Computed values

transition-state theory on r²SCAN+rVV10 (no better than guessing on published processes) predicts that the initial uptake of bis(cyclopentadienyl)ruthenium after the inhibitor aniline (100 Pa; a full layer wherever it stays) on bare Cu(111) vs. methylated amorphous SiO2 standing in for SiOCH, σ(Si-CH3) = 2.8 nm⁻², σ(OH) = 1.4 nm⁻² (precursor at 10 Pa) (remark: this method missed its lab check on sticking probabilities; first steps on ideal surfaces, not a film's selectivity; one patch of a glass that a learned potential made; the slab may have a lower form; this approach missed its lab check on selectivity; uptake on Cu(111) is rough; uptake on SiOCH is rough) has a log10 of the ratio of the uptake rate on Cu(111) to that on SiOCH at 150 °C of -15.3, a log10 of the ratio of the uptake rate on Cu(111) to that on SiOCH at 250 °C of -13.2 and a log10 of the ratio of the uptake rate on Cu(111) to that on SiOCH at 350 °C of 11.1.